DFT results

| Compound | Space group | System | experiment | Theory | Remark | Result |
|---|---|---|---|---|---|---|
| zinc indium sulfide | P6$_3$mc | -3% strain along [1-100], no Poisson relaxation | - | optB88-vdW | - | energy relative to the unstrained cell 6.105 meV/atom; uniaxial stress, positive in tension -2.799 GPa |
| Li3V3S5Se | Cm | - | - | PBE | doubtful: it includes the strain energy of another functional's geometry | formation energy -1.09 eV per atom |
| Zn$_2$Cd$_2$MgS$_5$ | R3m | - | - | PET-OMat-S (machine-learned potential) | - | bulk modulus 58 GPa |
| AlSc$_2$N$_3$ | C2/c | - | - | PBEsol | doubtful: it includes the strain energy of another functional's geometry | energy relative to the Immm order 3.139 meV/atom |
| MoTiWS$_6$ | - | 2D sheet, +1% in-plane uniaxial strain perpendicular to the shortest lattice vector | - | PBE | - | ionization energy 6.11 eV |
| RbCs$_2$Ge$_3$I$_9$ | P-3m1 | at the lattice parameters of Cs$_2$RbSn$_3$I$_9$ | - | LDA | - | computed smallest direct gap 0.653 eV |
| SnO2 | - | sheet | - | HSEsol | - | computed smallest direct gap 5.052 eV |
| MnP-type iridium monosilicide | - | - | formation enthalpy -133.89 kJ/mol | PET-OMAD-S (machine-learned potential) | - | formation energy -0.73 eV per atom |
| In$_2$Ni$_3$LiMg$_2$ | P-4m2 | - | - | PW91 | - | computed band gap 0.00 eV |
| Ge$_2$SiN$_4$ | Imma | [001], [100] shear strain component = +5.4% | - | HSE06 | - | computed band gap 3.36 eV |
| ScGe$_2$SbS$_5$ | P3m1 | -2% equibiaxial strain in (0001) | - | rev-vdW-DF2 | - | strain normal to the (0001) plane 1.408 % |
| CdCsN$_3$O$_6$ | R3 | - | - | LDA | doubtful: it includes the strain energy of another functional's geometry | formation energy -0.95 eV per atom |
| AgPd6AuSn4 | C2/m | +2% biaxial strain in the (001) plane | - | PBE | - | computed band gap 0.00 eV |
| SbBN$_2$ | R3m | - | - | PET-OMat-S (machine-learned potential) | - | volume 10.8 Å³ per atom |
| titanium orthosilicate | F-43m | - | - | PBE | doubtful | volume 21.1 Å³ per atom |
| Zn$_7$S$_2$Se$_5$ | R3m | - | - | Stillinger-Weber (force field) | - | lowest optical phonon at the zone centre (negative if imaginary) 33.04 cm⁻¹ |